DFT results

aqueous cleavage of the Si-Si bond of SiH(OSiH3)(SiH3)-SiH3 (a cluster model of silicon's native oxide) by F⁻, 3 extra explicit H2O, [etchant] = 1 M, associative pathway
functional: B3LYP-D4/C-PCM
remark: this method missed its lab check; B3LYP-D4 and ωB97M-V disagree, so the saddle may be misplaced
Gibbs free energy rise ΔG (25 °C, between the two barrier-defining points of ωB97M-V): 95.2 kJ mol⁻¹

fragmentation of adsorbed CH3C(CH2)NCCH2 into CH3C(CH2)N and CH2C adspecies on Si-terminated NiSi2(111)
functional: harmonic transition-state theory on r2SCAN+rVV10//rev-vdW-DF2
remark: the same calculation in rev-vdW-DF2 missed its lab check on barriers
200 °C forward rate constant, log10(k/s⁻¹): 0.8
300 °C forward rate constant, log10(k/s⁻¹): 2.9
400 °C forward rate constant, log10(k/s⁻¹): 4.4
log10 k_b (s⁻¹ per site, unit coverages) at 300 °C: 5.6
log10 of the reactive sticking probability at 300 °C: 0.0